Computed values

1. Heusler NbRu2Al: DFT-PBEsol DOS within ~0.2 eV of E_F 0.081 states/eV per atom